Calculated properties

DFT-PBEsol run on hydroxylated α-cristobalite SiO2(101) (single silanols, 4.9 OH/nm²), band of the antisymmetric deformation of CH3 bonded to N (12 modes per cell) at the reacting site after the step O-H* + Mo(NMe2)4 → O-Mo(NMe2)3* + HNMe2, supercell cross-section 1.6 nm² (remark: not checked against measurements; the product may have lower forms) finished: surface-normal component of the infrared intensity per cell = 30 km/mol
rev-vdW-DF2 run on Si0.5Ge0.5(100)-(2×1) at 1 ML H coverage (one H on each dimer atom), band of the Ge-H stretch of GeH bonded to three Si (one mode per cell) at the reacting site before the step Si-H* + Hf(NEtMe)4 → Si-Hf(NEtMe)3* + HNEtMe, supercell cross-section 1.2 nm² (remark: not checked against measurements; one random arrangement of the alloy) finished: surface-normal component of the infrared intensity per cell = 31 km/mol
DFT-PBEsol run on otherwise H-covered Si(001)-2×1, band of the twist of GeH2 bonded to two Ge (one mode per cell) at the reacting site after the step Ge2H6(g) → Ge2H5* + H* (at the two atoms of one dimer (bare Si and bare Ge)), 2.4 nm² cell (remark: not checked against measurements; the product may have lower forms) finished: surface-normal component of the infrared intensity per cell = 5.2 km/mol
DFT-PBEsol run on hydroxylated monoclinic HfO2(-111), with 2.3 terminal OH and 2.3 bridging OH per nm², band of the torsion of CH3 bonded to Si (one mode per cell) at the reacting site after the step O-H* + SiMe2(NMe2)2 → O-SiMe2(NMe2)* + HNMe2, 1.3 nm² cell (remark: not checked against measurements; the product may have lower forms; less sure, as it couples to atoms that were held) finished: surface-normal component of the infrared intensity per cell = 0.5 km/mol